formula  space group  functional  result
CaBiO2I  Cmcm, No. 63  r2SCAN  shear modulus 21.6 GPa; Young's modulus 55.8 GPa; Poisson ratio 0.29; density 6.23 g/cm³; hydrostatic bulk modulus 40.9 GPa; universal anisotropy index 2.2
cesium nickel plutonium oxide (Cs2NiPu3O12)  R-3m, No. 166  r2SCAN  net moment 0.33 μB per atom
WCr2Ga intermetallic  P4/mmm, No. 123  r2SCAN  magnetisation 0.61 T; spin polarisation at Fermi level -60 %
La2Au3Al intermetallic  Fmmm, No. 69  r2SCAN  states at the Fermi level per eV per atom of its element (La 5d) 1.07; states at the Fermi level per eV per atom of its element (La 4f) 0.15; states at the Fermi level per eV per atom of its element (Au 5d) 0.082; states at the Fermi level per eV per atom of its element (Al 3p) 1.04